Computed values

crystal; space group; system; method; result; lab value
LiBa₂CuAs₂; P6̄m2; -; r2SCAN; "arithmetic mean of the Voigt and Reuss shear moduli 32.98 GPa; isotropic Young's modulus in the Voigt–Reuss–Hill (VRH) scheme 80.10 GPa; second-order elastic constant C11 95.39 GPa; second-order elastic constant C12 23.83 GPa; second-order elastic constant C13 26.06 GPa"; -
Pd₆Cu₂B; Fm3̄m; in the Pd₆Ag₂B lattice; MACE-MPA-0 (machine-learned potential); "arithmetic mean of the Voigt and Reuss shear moduli 36.46 GPa; isotropic Young's modulus in the Voigt–Reuss–Hill (VRH) scheme 97.11 GPa; second-order elastic constant C11 135.3 GPa; second-order elastic constant C12 76.65 GPa; second-order elastic constant C44 42.17 GPa; Poisson's ratio (Voigt–Reuss–Hill average) 0.332"; -
Ti₂RuSi₂; P4/mbm; -; PET-OMAD-S (machine-learned potential); "arithmetic mean of the Voigt and Reuss shear moduli 92.44 GPa; isotropic Young's modulus in the Voigt–Reuss–Hill (VRH) scheme 234.0 GPa; second-order elastic constant C11 295.9 GPa; second-order elastic constant C12 133.7 GPa; second-order elastic constant C13 118.5 GPa; second-order elastic constant C33 200.7 GPa"; -
MgCu₂TiO₄; I4̄; -; MACE-MPA-0 (machine-learned potential); "arithmetic mean of the Voigt and Reuss shear moduli 28.27 GPa; isotropic Young's modulus in the Voigt–Reuss–Hill (VRH) scheme 77.98 GPa; second-order elastic constant C11 123.0 GPa; second-order elastic constant C12 95.60 GPa; second-order elastic constant C13 96.06 GPa; second-order elastic constant C33 155.5 GPa"; -
sodium hydrogen selenide (NaHSe); Ama2; -; rev-vdW-DF2; "arithmetic mean of the Voigt and Reuss shear moduli 4.12 GPa; isotropic Young's modulus in the Voigt–Reuss–Hill (VRH) scheme 10.85 GPa; maximum phonon frequency at Γ (simulation cell) 2238 1/cm; optical transition energy (median) 6.371 eV; E − E(P4/nmm) -19.18 meV atom⁻¹; Poisson's ratio (Voigt–Reuss–Hill average) 0.317"; -
MgCu₂SiTe₄; I4̄2m; -; PET-OMat-S+D3(BJ) (machine-learned potential); "arithmetic mean of the Voigt and Reuss shear moduli 18.47 GPa; isotropic Young's modulus in the Voigt–Reuss–Hill (VRH) scheme 49.74 GPa; second-order elastic constant C11 68.89 GPa; second-order elastic constant C12 46.79 GPa; second-order elastic constant C13 47.52 GPa; second-order elastic constant C33 65.02 GPa"; -
Ni₄AgCu; Amm2; -; PET-OMat-S (machine-learned potential); "arithmetic mean of the Voigt and Reuss shear moduli 51.39 GPa; isotropic Young's modulus in the Voigt–Reuss–Hill (VRH) scheme 139.2 GPa; Poisson's ratio (Voigt–Reuss–Hill average) 0.354; polycrystalline longitudinal sound velocity 4.949 km/s; shear sound speed (polycrystalline) 2.353 km/s; Debye characteristic temperature from elastic data 343.1 K"; -
KRbNaHoF₆; P4₂/mmc; -; SevenNet-l3i5 (machine-learned potential); "arithmetic mean of the Voigt and Reuss shear moduli 20.04 GPa; isotropic Young's modulus in the Voigt–Reuss–Hill (VRH) scheme 50.04 GPa; maximum phonon frequency at Γ (simulation cell) 514.0 1/cm; energy relative to the ordered F4̄3m structure 53.93 meV atom⁻¹; Poisson's ratio (Voigt–Reuss–Hill average) 0.248; polycrystalline longitudinal sound velocity 3.904 km/s"; -
Al5WCo4; P4/mmm; -; PET-OMat-S (machine-learned potential); "arithmetic mean of the Voigt and Reuss shear moduli 93.79 GPa; isotropic Young's modulus in the Voigt–Reuss–Hill (VRH) scheme 240.2 GPa; second-order elastic constant C11 283.3 GPa; second-order elastic constant C12 132.9 GPa; second-order elastic constant C13 145.0 GPa; second-order elastic constant C33 233.0 GPa"; -
Fe₁₀CoPt; P1̄; -; PET-OMat-S (machine-learned potential); "arithmetic mean of the Voigt and Reuss shear moduli 77.22 GPa; isotropic Young's modulus in the Voigt–Reuss–Hill (VRH) scheme 199.1 GPa; Poisson's ratio (Voigt–Reuss–Hill average) 0.289; polycrystalline longitudinal sound velocity 5.286 km/s; shear sound speed (polycrystalline) 2.880 km/s; Debye characteristic temperature from elastic data 416.9 K"; -
triiron nitride (Fe₃N); P6̄m2; -; MACE-MPA-0 (machine-learned potential); "arithmetic mean of the Voigt and Reuss shear moduli 49.23 GPa; isotropic Young's modulus in the Voigt–Reuss–Hill (VRH) scheme 132.0 GPa; second-order elastic constant C11 197.2 GPa; second-order elastic constant C12 107.0 GPa; second-order elastic constant C13 74.10 GPa; second-order elastic constant C33 364.2 GPa"; Fe3N (ε, P6322): shear modulus = 78 GPa, Young's modulus = 203 GPa
Ga₄GeSb₂Te; Fmm2; Fmm2 site ordering; SevenNet-0+D3(BJ) (machine-learned potential); "arithmetic mean of the Voigt and Reuss shear moduli 13.44 GPa; isotropic Young's modulus in the Voigt–Reuss–Hill (VRH) scheme 36.37 GPa; maximum phonon frequency at Γ (simulation cell) 230.3 1/cm; energy relative to the ordered I4̄2m structure 4.631 meV atom⁻¹; Poisson's ratio (Voigt–Reuss–Hill average) 0.353; polycrystalline longitudinal sound velocity 3.313 km/s"; -